DFT (PBE) run on ordered Sc0.25Al0.75N [Pm-3m] finished: K0 = 228 GPa
PET-OMAD-S (machine-learned potential) run on ordered Al0.25Ga0.75As [Pm-3m] finished: K0 = 76 GPa
SevenNet-0 (machine-learned potential) run on Zr3WO8 [P1] finished: K0 = 147 GPa
PET-MAD-S 1.6 (machine-learned potential) run on WAlBi [I4mm] finished: K0 = 120 GPa